Simulation summary

monoclinic hafnium oxide (P2_1/c, #14), copper replacing hafnium (CuHf), lowest-energy configuration for each charge state by hybrid DFT (HSE06) (remark: the spin is unsure; the supercell may bias an open shell's anisotropy; not checked against measurements) → hydrostatic strain-induced shift in formation energy for charge state q = -1 at ΔV/V = -1.5%, with EF at the valence band maximum -32 meV, hydrostatic strain-induced shift in formation energy for charge state q = -1 at ΔV/V = +1.5%, with EF at the valence band maximum 48 meV, ΔE_form (-2% biaxial strain, (001) plane, q = -1, EF at VBM) -136 meV, ΔE_form (+2% biaxial strain, (001) plane, q = -1, EF at VBM) 107 meV, ΔE^f (q = -1, EF = Ev, σ ∥ [100], ε = -1%) 25 meV, ΔE^f (q = -1, EF = Ev, σ ∥ [100], ε = +1%) -22 meV
silicon, boron–zinc complex (BSi–ZnSi), lowest-energy configuration for each charge state by hybrid DFT (HSE06) → hydrostatic strain-induced shift in formation energy for charge state q = -1 at ΔV/V = -1.5%, with EF at the valence band maximum -76 meV, hydrostatic strain-induced shift in formation energy for charge state q = -1 at ΔV/V = +1.5%, with EF at the valence band maximum 63 meV, change in defect formation energy at -2% biaxial strain in the (001) plane, most favorable orientation, charge state -1, Fermi level at the VBM -282 meV, change in defect formation energy at +2% biaxial strain in the (001) plane, most favorable orientation, charge state -1, Fermi level at the VBM -101 meV, change in defect formation energy at -1% strain under uniaxial stress along [110] for charge state -1, most favorable orientation, Fermi level at the VBM -132 meV, change in defect formation energy at +1% strain under uniaxial stress along [110] for charge state -1, most favorable orientation, Fermi level at the VBM -30 meV